First-principles data

* Pt<sub>2</sub>Sn<sub>2</sub>TiSe<sub>10</sub> (space group P3m1, no. 156), In on the Pt site (site 1 of 2), 1 in 6: HSE06 calculated gap between filled and empty levels 0.000 eV
* CaSrGe (space group P4/nmm, no. 129), Y on the Ca site, 1 in 8: HSE06 calculated gap between filled and empty levels 0.000 eV
* Nb<sub>3</sub>TaP<sub>4</sub> (space group P1, no. 1): r2SCAN+SOC calculated gap between filled and empty levels 0.000 eV
* Al<sub>2</sub>Ru (space group I4/mmm, no. 139), Ni on the Al site, 1 in 18: HSE06 calculated gap between filled and empty levels 0.000 eV
* Ta2NbVN4 (space group P-6m2), B substituting for N (next to 3 Ta and 3 V), 1 in 16: r2SCAN (remark: doubtful: the moment doesn't fit the electron count, so bands are partly filled on this k-mesh) calculated gap between filled and empty levels 0.000 eV
* Bi<sub>2</sub>ScNaO<sub>6</sub> (space group R3, no. 146): r2SCAN0 calculated gap between filled and empty levels 3.019 eV
* HfV<sub>2</sub>MgO<sub>6</sub> (space group R3, no. 146), Sb on the Hf site, 1 in 4: PBE0-1/3 calculated gap between filled and empty levels 2.714 eV, net spin moment of the cell 17 μB, largest spin moment on one atom 2.277 μB
* cubic titanium disulfide: r2SCAN+D3(BJ) calculated gap between filled and empty levels 0.000 eV